## amorphous In-Zn-O with In:Zn = 2:1, In atom (neighbours O at 2.11, 2.13, 2.14, 2.14 and 2.18 Å; nearest metal Zn at 3.14 Å; 4.79 Å from the defect) at an O vacancy holding one H (charge 0; as H on metal; the missing O was bonded to 2 In and 1 Zn; nearest metals In at 2.1 Å, In at 2.2 Å, Zn at 2.8 Å, In at 3.5 Å and Zn at 3.7 Å)
LAK on r2SCAN geometries results
remark: a learned potential made the glass; it may ionize in a larger cell; this form is never the stable one in HSE06
net s spin on the atom (in its PAW sphere): 0.003 electrons
net p spin on the atom (in its PAW sphere): 0.000 electrons
net d spin on the atom (in its PAW sphere): 0.000 electrons

## WSi2 (I4/mmm), Cd on Si's site
optB86b-vdW on r2SCAN geometries results
remark: not checked against measurements; may not be converged with the cell's size
solution energy (against bulk Cd and bulk Si): 2.49 eV

## p(2×2) asymmetric-dimer model of clean Si(100), one impact of a neutral 50 eV Ne atom, incident along the normal, on a line that passes 1.79 Å from Si at the top and 0.84 Å from Si 1.4 Å below the top, slab at 0 K, depths below the host's highest atom, negative above it
r2SCAN molecular dynamics results
remark: one trajectory, not a mean
gain in potential energy (at 0.6 fs): 0.03 eV
gain in potential energy (at 3.6 fs): 0.17 eV
gain in potential energy (at 6.6 fs): 0.71 eV
gain in potential energy (at 9.6 fs): 2.15 eV
gain in potential energy (at 12.6 fs): 5.03 eV
gain in potential energy (at 15.8 fs): 10.39 eV

## an S vacancy near the interface of amorphous HfO2 on monolayer MoS2, 1.5 Å into the monolayer MoS2 from interface 1, at a site bonded to 3 Mo
HSE06+D3(BJ) results
remark: one site in one model
net spin moment (charge state +1): 1 μB
shortest distance across the vacancy, Mo-Mo (charge state +1): 3.19 Å
largest Hirshfeld spin of one atom, on Mo (charge state +1): 0.27 μB

## amorphous oxide with a metal composition of In:Ga:Zn = 1:2:1, random atom, defect-free
LAK ΔSCF on r2SCAN geometries results
remark: not checked against measurements; a learned potential made the glass
core-level O 1s binding-energy shift (relative to its element's mean in the defect-free film, mean over the 7 sites where it's bonded to 2 In and 1 Ga): -0.37 eV
core-level O 1s binding-energy shift (relative to its element's mean in the defect-free film, mean over the 6 sites where it's bonded to 2 In, 1 Ga and 1 Zn): -0.19 eV
core-level O 1s binding-energy shift (relative to its element's mean in the defect-free film, mean over the 14 sites where it's bonded to 1 In and 2 Ga): 0.05 eV
core-level O 1s binding-energy shift (relative to its element's mean in the defect-free film, mean over the 4 sites where it's bonded to 1 In, 2 Ga and 1 Zn): 0.34 eV
core-level O 1s binding-energy shift (relative to its element's mean in the defect-free film, mean over the 8 sites where it's bonded to 1 In, 1 Ga and 1 Zn): -0.22 eV
core-level O 1s binding-energy shift (relative to its element's mean in the defect-free film, mean over the 4 sites where it's bonded to 1 In, 1 Ga and 2 Zn): -0.05 eV

## low-density amorphous structure of InGaZnO<sub>4</sub> at 5.53 grams per cubic centimetre, O atom (bonded to 1 Ga and 2 Zn; 3.67 Å from the defect) at an O vacancy with one H 2.6 Å away (charge -1; as H on metal; the missing O was bonded to 2 In and 1 Zn; the metals nearest to the vacant site are In at 1.5 Å, In at 1.9 Å, Zn at 3.3 Å, Zn at 3.4 Å and Zn at 3.5 Å)
r2SCAN meta-GGA results
remark: such values missed their lab check; a learned potential made the glass; the structure isn't a minimum in HSE06; metals trap two of the electrons, and in HSE06 such forms are almost never as stable as charge +1
quadrupole coupling C_Q of ¹⁷O: -4.63 MHz
field-gradient asymmetry η: 0.69

## Ge at the coincidence interface of Ru(0001) with bcc Ta(110), one solute atom per 0.76 nm², matched at 6:5 surface cells, rotated by 19.5°, Ta strained by 0.2% and -1.8%
r2SCAN meta-GGA results
remark: this method missed its lab check; an idealized interface, with no sites tried inside the Ta; the conductor would break within itself first
Rice-Wang change in the work of separation per solute atom (negative if embrittling) (solute on the Ru fracture surface): -1.15 eV
change in the work of separation per area (solute on the Ru fracture surface): -0.24 J/m²

## WH<sub>4</sub>Cl···SiH<sub>3</sub>Cl product complex formed by gas-phase ligand exchange between WH<sub>3</sub>Cl<sub>2</sub> and SiH<sub>4</sub>, doublet
ωB97M-V//ωB97X-D3(BJ) results
remark: not checked against measurements; strong spin-orbit coupling is left out
enthalpy at 298 K relative to the separated reactants: -17.6 kJ/mol